Calculated properties

Within PBEsol, Cl substituting for S (4-fold site) in perovskite BaZrS3 (Pnma) (4.17% Cl) (remark: doubtful) is found to have a net spin magnetic moment per cell of 0.230 μ_B and a maximum site-projected spin moment of 0.032 μ_B.
Within PBE, a Gd_Ce center in ceria (CeO2) (on 1 of 8 sublattice sites) is found to have a net spin magnetic moment per cell of 5.998 μ_B and a maximum site-projected spin moment of 6.678 μ_B.
A neutral Sb vacancy in Na3SbO3 (I-43m) (28-atom cell) was studied in rSCAN, where its net spin magnetic moment per cell equals 3 μ_B and its maximum site-projected spin moment equals 0.721 μ_B.
Within PBE+D3(BJ), a neutral Cs vacancy in cubic CsO4Cl (F-43m) (24-atom cell) is found to have a net spin magnetic moment per cell of 1 μ_B and a maximum site-projected spin moment of 0.082 μ_B.
Within r²SCAN, N substituting for O (site 1 of 2) in Y4AsO4Cl (P2/m) (25% N) (remark: doubtful: the moment doesn't fit the electron count, so bands are partly filled on this k-mesh) is found to have a net spin magnetic moment per cell of 0.667 μ_B and a maximum site-projected spin moment of 0.238 μ_B.
P substituting for O (next to 3 Ga) in In2GaAlO6 (P-6m2) (4.17% P) was studied in PBEsol (remark: doubtful: the moment doesn't fit the electron count, so bands are partly filled on this k-mesh), where its net spin magnetic moment per cell equals 0.876 μ_B and its maximum site-projected spin moment equals 0.247 μ_B.
Si substituting for Sb in K3SbSe4 (R3c) (1 in 4) was studied in PBEsol+D3(BJ), where its net spin magnetic moment per cell equals 1 μ_B and its maximum site-projected spin moment equals 0.333 μ_B.
A Va_S^× center (site 4 of 4) in ordered Hf0.5Zr0.5S2 (P-3m1, No. 164) (supercell of 36 atoms) was studied in PBE+D3(BJ) (remark: doubtful), where its net spin magnetic moment per cell equals 0.105 μ_B and its maximum site-projected spin moment equals 0.016 μ_B.
A Cu_Ni center in NiO (R-3m, No. 166) (on 1 of 14 sublattice sites) was studied in PBEsol, where its net spin magnetic moment per cell equals 1 μ_B and its maximum site-projected spin moment equals 1.284 μ_B.
A Cl_S center (site 3 of 4) in HfSnS4 (P3m1, No. 156) (on 1 of 16 sublattice sites) was studied in rev-vdW-DF2 (remark: doubtful), where its net spin magnetic moment per cell equals 0.328 μ_B and its maximum site-projected spin moment equals 0.056 μ_B.
Within PBE, a S_I center (4-fold site) in CsI3 (Pnma, No. 62) (on 1 of 24 sublattice sites) is found to have a net spin magnetic moment per cell of 1 μ_B and a maximum site-projected spin moment of 0.332 μ_B.
F substituting for O (site 2 of 2) in SrTiO3 (P4/mbm) (1 in 18) was studied in HSE06 (remark: doubtful), where its net spin magnetic moment per cell equals 0.500 μ_B and its maximum site-projected spin moment equals 0.096 μ_B.
Within r²SCAN+D3(BJ)-ATM, a Va_P^× center in GaP (supercell of 32 atoms) (remark: doubtful) is found to have a net spin magnetic moment per cell of 0.339 μ_B and a maximum site-projected spin moment of 0.019 μ_B.
Within r²SCAN, a N_O center (site 1 of 5) in triclinic Mg2B2O5 (10% N substitution) is found to have a net spin magnetic moment per cell of 1 μ_B and a maximum site-projected spin moment of 0.603 μ_B.
Within PBE+D4, an O_N center in AlN (on 1 of 18 sublattice sites) (remark: doubtful) is found to have a net spin magnetic moment per cell of 0.481 μ_B and a maximum site-projected spin moment of 0.027 μ_B.
Within PBEsol, V substituting for Ge (site 2 of 3) in Ge3Si3N8 (Cc) (1 in 6) is found to have a net spin magnetic moment per cell of 1 μ_B and a maximum site-projected spin moment of 0.707 μ_B.
A Sb_S center (site 1 of 5) in ZnS (Cm, No. 8) (on 1 of 15 sublattice sites) was studied in PBEsol (remark: doubtful: the moment doesn't fit the electron count, so bands are partly filled on this k-mesh), where its net spin magnetic moment per cell equals 0.750 μ_B and its maximum site-projected spin moment equals 0.168 μ_B.
P substituting for S in CaBe2CS (P3m1) (under +1.2% of biaxial strain in the (0001) plane (on the ordered crystal's own axes), 1 in 6) was studied in PBEsol (remark: doubtful), where its net spin magnetic moment per cell equals 0.001 μ_B and its maximum site-projected spin moment equals 0.000 μ_B.
A neutral Mg vacancy in bridgmanite (MgSiO3) (Pnma) (40-atom cell) was studied in LDA, where its net spin magnetic moment per cell equals 1.999 μ_B and its maximum site-projected spin moment equals 0.215 μ_B.
Within LDA, a Va_As^× center in KFe2As2 (I4/mmm, No. 139) (supercell of 25 atoms) (remark: doubtful) is found to have a net spin magnetic moment per cell of 6.904 μ_B.
An As_Te center in KLiTe (P4/nmm, No. 129) (1-in-8 doping, with -1% equibiaxial strain parallel to (001)) was studied in r²SCAN, where its net spin magnetic moment per cell equals 1 μ_B and its maximum site-projected spin moment equals 0.296 μ_B.
A Va_Si^× center in Si (supercell of 54 atoms) was studied in HSE06, where its net spin magnetic moment per cell equals 2 μ_B and its maximum site-projected spin moment equals 0.159 μ_B.
A neutral W vacancy in 2H-WSe2 (P63/mmc) (24-atom cell) was studied in PBE (remark: doubtful: the moment doesn't fit the electron count, so bands are partly filled on this k-mesh), where its net spin magnetic moment per cell equals 0.748 μ_B and its maximum site-projected spin moment equals 0.148 μ_B.
Within PBE, a Va_Se^× center (7-fold site) in K6MnSe4 (P6_3mc, No. 186) (supercell of 44 atoms) is found to have a net spin magnetic moment per cell of 20 μ_B and a maximum site-projected spin moment of 4.756 μ_B.